DFT (PBE) gives LiAlSn2P4 [#82] a volume per atom of 23.5 Å³ per atom.